Calculated properties

compound, case, method, remark, result
Si diffusion along the coherent interface of W(001) with TiN(001), "matched at 1:1 surface cells, rotated by 0°, TiN strained by 5.9% and 5.9%", DFT-PBEsol, the same calculation in r2SCAN missed its lab check; an idealized interface, solute segregation energy from the preferred site in bulk tungsten (negative for binding) -0.23 eV
(101) surface of α-cristobalite SiO2 with 4.9 Q³ silanols per nm², "reaction O-Nb(OEt)4* + H2O → O-Nb(OH)(OEt)3* + EtOH (co-reactant's ligand exchange; following O-H* + Nb(OEt)5 → O-Nb(OEt)4* + EtOH; the grafted Nb is bonded to one O and one OH of the surface), 1.63 nm² cell", r2SCAN+rVV10, not checked against measurements, adsorption energy E_ads of the reactant (negative = exothermic) -0.87 eV; E_rxn (non-interacting reactants to non-interacting products) 0.63 eV; energy of reaction ΔEr at the most favourable site studied (reactants and products both separated) 0.11 eV; reaction energy from isolated reactants to adsorbed products (before desorption) -0.80 eV; gaseous product desorption energy 1.43 eV
one Zr atom on free-standing monolayer 1H-MoSe2 with two neighbouring empty Se columns, at its deepest site, r2SCAN+rVV10, "at its deepest site the atom has taken the place of one Mo, which it pushed off", atom-to-midplane distance of the sheet 0.37 Å; net Bader charge of Zr 1.56 e; local magnetic moment on the Zr atom from Hirshfeld partitioning 0.00 μ_B; total spin magnetic moment 0.0 μ_B; d_min(Zr–Mo) 2.56 Å; d_min(Zr–Se) 2.64 Å
Si-O bond breaking by HF2⁻(aq) in SiO2 modeled as a SiF3-OSiH3 cluster, "1 further explicit water, etchant at 1 mol/L, associative path", ωB97M-V/C-PCM//B3LYP-D4, "this method missed its lab check; with so few waters the separated reactants lie too high, so the etchant seems too reactive", "free energy of intermediate 1 (adduct) at 25 °C with respect to the separated reactants -24.0 kJ/mol; free energy of the second transition state (formation of the Si–O bond) relative to the isolated reactants at 25 °C -2.0 kJ/mol; ΔG(IM2) relative to isolated reactants (adduct, T = 25 °C) -11.3 kJ/mol; ΔG‡(TS3) relative to separated reactants (Si–O scission + 2 H transfers, 25 °C) 5.1 kJ/mol; Gibbs free energy of the product complex relative to the separated reactants at 25 °C -31.6 kJ/mol"
gas-phase reaction MoOF4 + Si(OCH3)(OSiH3)3 → Mo(OSi(OSiH3)3)(CH3O)F4, second reactant: a molecular model of a methoxy group; surface modeled: silica, ωB97M-V//ωB97X-D3(BJ) (ωB97X-V for some structures), -, Eckart tunneling coefficient of the highest-lying transition state at 100 °C 1; Eckart tunneling coefficient of the highest-lying transition state at 200 °C 1; Eckart tunneling coefficient of the highest-lying transition state at 300 °C 1; Eckart tunneling coefficient of the highest-lying transition state at 400 °C 1
CCHNH2 on the mixed cobalt/silicon-terminated CoSi2 (110) surface, -, rev-vdW-DF2, -, shortest C–Si bond length between adsorbate and surface 1.86 Å; d(C–C) in the adsorbate 1.37 Å; adsorbate C–H bond length 1.10 Å; adsorbate C–N bond length 1.35 Å; longest N-H bond length in the adsorbate 1.02 Å
the reaction Rh(cod)(Cp)* → Rh(Cp)* + cod* on Rh(211) precovered with 7.3 CO per nm², "1.78 nm² cell, cod: 1,5-cyclooctadiene", harmonic transition-state theory on rev-vdW-DF2, "this method missed its lab check on clean surfaces' barriers; the barrier may be far too high, as the path may not begin at the reactant's lowest pose; DFT didn't follow the whole path; may be too fast, as any rise to the separated fragments isn't counted", "log10 of the reactive sticking probability at 300 °C, assuming no blocking by the layer 0.0"
β-Si3N4(0001) with 6.0 NH2 and 6.0 NH per nm², "band of the N-H stretch of weakly hydrogen-bonded NH bonded to Hf and Si (one mode per cell) at the reacting site before the step N-Hf(NH2)(NEtMe)2* + NH3 → N-Hf(NH2)2(NEtMe)* + HNEtMe (earlier: Hf(NEtMe)4 binds at N-H and loses NEtMe as HNEtMe, then NH3 replaces the grafted group's NEtMe with NH2, releasing HNEtMe), 1.5 nm² cell", DFT-PBEsol, -, bond length averaged over the stretching bonds 1.025 Å
dissociative electron capture by gaseous SnCl3(NCO) to give SnCl2(NCO)⁻ and atomic chlorine, -, CCSD(T)//ωB97X-D3(BJ), not checked against measurements, thermodynamic energy threshold E_thr at 0 K -0.62 eV
gaseous Mn(SiH3)(CO)4, name: tetracarbonyl(silyl)manganese, ωB97X-D3(BJ), -, ZPE correction 1.630 eV
CH3CH2OH* dissociating into CH2CH2OH* and H* on Mo (110) precovered with 1.1 methylbenzene per square nanometre, 1.75 nm² cell, r2SCAN+rVV10//rev-vdW-DF2, the same calculation in rev-vdW-DF2 missed its lab check on clean surfaces' barriers; the clean surface's cell may differ in width, ΔETS relative to the clean surface (gas-phase reference for both) 0.23 eV
a-InGaZnO (In:Ga:Zn = 1:1:2), "O atom (bonded to 1 Ga and 2 Zn at 1.82 to 1.91 Å), defect-free, quenched sample 8", HSE06 on r2SCAN geometries, such values missed their lab check; a learned potential made the glass, ¹⁷O QCC (C_Q) 4.64 MHz
gas-phase ligand exchange MoCp2Cl2 + AlCl3 → MoCpCl3 + AlCpCl2, -, transition-state theory with Eckart tunneling on PW6B95-D3(BJ)//ωB97X-D3(BJ), "not checked against measurements; one step's saddle wasn't found in DFT; needs a change of spin, so may be far slower; another path, which needs no crossing of spins, may set the rate; the pair may be trapped as a complex", base-10 logarithm of the bimolecular rate constant in cm³ molecule⁻¹ s⁻¹ for the triplet path at 100 °C in the high-pressure limit -23.3; base-10 logarithm of the bimolecular rate constant in cm³ molecule⁻¹ s⁻¹ for the triplet path at 200 °C in the high-pressure limit -21.5; base-10 logarithm of the bimolecular rate constant in cm³ molecule⁻¹ s⁻¹ for the triplet path at 300 °C in the high-pressure limit -20.3; base-10 logarithm of the bimolecular rate constant in cm³ molecule⁻¹ s⁻¹ for the triplet path at 400 °C in the high-pressure limit -19.4
clean Si(111) 2×2 adatom structure, "reaction SiCl4(g) → SiCl3* + Cl* (dissociative adsorption; SiCl3 goes to the Si rest atom and Cl to the Si adatom) at an adatom and the nearest rest atom (bare Si and bare Si), 1.54 nm² cell", transition-state theory on HSE06-D3(BJ)//r2SCAN+rVV10, r2SCAN+rVV10 missed its lab check on barriers; the saddle may be that of another motion, log10 of the number of barrier crossings per second per free site from the gas at 1 Torr and 400 °C 3.6; log10 of the number of barrier crossings per second per free site from the gas at 1 Torr and 600 °C 3.2; log10 of the number of barrier crossings per second per free site from the gas at 1 Torr and 800 °C 2.9; log10 of the number of barrier crossings per second per free site from the gas at 1 Torr and 1000 °C 2.8; lg(k/s⁻¹) for passage over the barrier from the adsorbed state at 400 °C 9.6; lg(k/s⁻¹) for passage over the barrier from the adsorbed state at 600 °C 10.1
the product complex of the gas-phase ligand exchange RuHF4 + AlH3 → RuH2F3 + AlH2F, quartet, ωB97X-V, -, F–Al distance for the extra bond between the two reactants 1.83 Å; F-Al Mayer bond order (extra bond between the reactants) 0.57; Hirshfeld charge of the first reactant fragment -0.10 e; net spin population on the first reactant fragment 2.74
CH3OH* → CH3O* + H* on Ru(0001) precovered with 0.6 cymene nm⁻², "1.59 nm² cell, cymene: p-cymene", rev-vdW-DF2, this method missed its lab check on clean surfaces' barriers, "forward barrier Ea,fwd, referenced to the adsorbed reactant 0.67 eV; Ea of the reverse step, with the products adsorbed apart as the reference 1.30 eV"